r2SCAN+rVV10 gives the reaction (O)2GaMe* + H2O → (O)2Ga(OH)* + CH4 (co-reactant's ligand exchange; following O-H* + GaMe3 → O-GaMe2* + CH4 and then O-H* + O-GaMe2* → (O)2GaMe* + CH4; the grafted Ga is bonded to two O of the surface) on amorphous SiO2 with 4.1 OH per nm² (1.45 nm² cell) (remark: one patch of a glass that a learned potential made) a H-C distance at the transition state (a bond that the reaction forms) of 1.42 Å, a Ga-O distance at the transition state (a bond that the reaction forms) of 1.96 Å, a O-H distance at the transition state (a bond that the reaction breaks) of 1.28 Å, a Ga-C distance at the transition state (a bond that the reaction breaks) of 2.12 Å and a lower bound on the transition state's imaginary frequency of 1348 cm-1.
r2SCAN+rVV10 predicts that the reaction (O)2AlMe* + H2O → (O)2Al(OH)* + CH4 (co-reactant's ligand exchange; following O-H* + AlMe3 → O-AlMe2* + CH4 and then O-H* + O-AlMe2* → (O)2AlMe* + CH4; the grafted Al is bonded to two O and one OH of the surface) on α-Al2O3(0001), hydroxylated, 15.3 bridging OH groups/nm² (surface supercell of 1.37 nm²) has a H-C distance at the transition state (a bond that the reaction forms) of 1.42 Å, a Al-O distance at the transition state (a bond that the reaction forms) of 2.00 Å, a O-H distance at the transition state (a bond that the reaction breaks) of 1.19 Å, a Al-C distance at the transition state (a bond that the reaction breaks) of 2.30 Å and a lower bound on the transition state's imaginary frequency of 979 cm-1.